DFT results

Fe2TiSi [Fm-3m] | r2SCAN | depth of absorption at 30.4 nm by TDDFT: 9.1 nm | depth of absorption at 58.4 nm by TDDFT: 8.9 nm | reflectance at 30.4 nm by TDDFT: 2.17 % | reflectance at 58.4 nm by TDDFT: 21.6 %